Al(CH3)* + H* → Al* + CH4* on the Ru(10-11) surface | rev-vdW-DF2 (remark: this method missed its lab check; a lower path, on which other bonds change too, may exist) | activation barrier from the separately adsorbed reactants: 1.72 eV
reaction Al(CH3)3Cl* + CoCl* → Al(CH3)2Cl* + Co(CH3)Cl* on the Al/Co-terminated CoAl(110) surface | optB88-vdW//rev-vdW-DF2 (remark: the same calculation in rev-vdW-DF2 missed its lab check; the program warned about an electronic state; the path may rise further; only an estimate, as no saddle converged) | activation barrier from the separately adsorbed reactants: 0.73 eV
HCOOH* + Br* → HCOO* + HBr* step on the (321) surface of Mo | RPBE//rev-vdW-DF2 | activation barrier from the separately adsorbed reactants: 1.40 eV
reaction Ir(EtCp)(cod)* + O* → Ir(cod)* + cyclo[C(CH2CH3)(O)CHCHCHCH]* on Ir(111) precovered with 5.0 O per nm², 1.61 nm² cell, cod: 1,5-cyclooctadiene | r2SCAN+rVV10//rev-vdW-DF2 (remark: the same calculation in rev-vdW-DF2 missed its lab check on clean surfaces' barriers; only an estimate, as no saddle converged; DFT didn't follow the whole path) | activation barrier from the separately adsorbed reactants: 1.93 eV
the reaction CuI* + B* → Cu* + BI* on Cu(111) | rev-vdW-DF2 (remark: this method missed its lab check; the saddle is only one stage's, and another may be higher; a lower minimum lies just before the saddle; DFT didn't follow the whole path; the top lies below the separated reactants or products) | activation barrier from the separately adsorbed reactants: -0.14 eV
NH3* + F* → NH2* + HF* step on the (0001) surface of Co | rev-vdW-DF2 (remark: this method missed its lab check) | activation barrier from the separately adsorbed reactants: 0.83 eV
the reaction Rh(acac)(CO)2* + O* → Rh(acac)(CO)* + CO2* on Rh(211), acac: acetylacetonate | optB88-vdW//rev-vdW-DF2 (remark: the same calculation in rev-vdW-DF2 missed its lab check; the path may rise further; only an estimate, as no saddle converged) | activation barrier from the separately adsorbed reactants: 2.03 eV
TaI5* + AlH2* → TaI4* + AlH2I* on Al3Ta(110) (Al termination) | optB88-vdW//rev-vdW-DF2 (remark: the same calculation in rev-vdW-DF2 missed its lab check; a lower minimum lies just before the saddle; further bonds break past the saddle) | activation barrier from the separately adsorbed reactants: 0.04 eV
elementary step H2* + O* → OH* + H* on RuAl(100) with Al termination | r2SCAN+rVV10//rev-vdW-DF2 (remark: the same calculation in rev-vdW-DF2 missed its lab check) | activation barrier from the separately adsorbed reactants: 0.17 eV
CH3CH* + O* → CH2CH* + OH* step on the (110) surface of W | rev-vdW-DF2 (remark: this method missed its lab check) | activation barrier from the separately adsorbed reactants: 1.39 eV
Si2H6* + Br* reaction yielding SiH3SiH2* + HBr* on the Si-terminated (021) face of TiSi2 in the C49 structure (axis convention a < c < b) | RPBE//rev-vdW-DF2 (remark: probably too high; only an estimate, as no saddle converged) | activation barrier from the separately adsorbed reactants: 0.57 eV
reaction Si3H8* + F* → SiH3SiH2SiH2* + HF* on Si-terminated Mo3Si(110) | RPBE//rev-vdW-DF2 | activation barrier from the separately adsorbed reactants: 1.64 eV
reaction NH2* + O* → NH* + OH* on Al-terminated Al3Ti(110) | optB88-vdW//rev-vdW-DF2 (remark: the same calculation in rev-vdW-DF2 missed its lab check) | activation barrier from the separately adsorbed reactants: 0.88 eV
H2O(ad) + I(ad) → HI(ad) + OH(ad) on RhSi(011) (MnP prototype, Si termination, b < a < c) | optB88-vdW//rev-vdW-DF2 (remark: the same calculation in rev-vdW-DF2 missed its lab check; a lower minimum lies just before the saddle; the saddle is mainly another motion than the bond's breaking) | activation barrier from the separately adsorbed reactants: 0.36 eV
the reaction Nb(CH3)3Cl2* + Si* → Nb(CH3)3Cl* + SiCl* on Si-terminated NbSi2(10-12) | RPBE//rev-vdW-DF2 (remark: the saddle has no imaginary mode on a rigid slab) | activation barrier from the separately adsorbed reactants: 0.56 eV
AlH(CH3)2Br* + TiBr3* ⟶ Ti(CH3)Br3* + AlH(CH3)Br* step at the Al-terminated γ-TiAl (110) slab | r2SCAN+rVV10//rev-vdW-DF2 (remark: the same calculation in rev-vdW-DF2 missed its lab check; a bond is so stretched that an adsorbate may be little more than its pieces; the energy of spin polarization is rev-vdW-DF2's; the path may rise further; the barrier may be far too high, as the path may not begin at the reactant's lowest pose; only an estimate, as no saddle converged; the slab's lower magnetic state isn't used) | activation barrier from the separately adsorbed reactants: 0.37 eV
surface reaction TiNCl2(ads) + H(ads) → TiNCl(ads) + HCl(ads) on N/Ti-terminated TiN(100) | optB88-vdW//rev-vdW-DF2 (remark: the same calculation in rev-vdW-DF2 missed its lab check; freeing the products takes more than this barrier; only an estimate, as no saddle converged; a reactant or product has no intact minimum) | activation barrier from the separately adsorbed reactants: 2.49 eV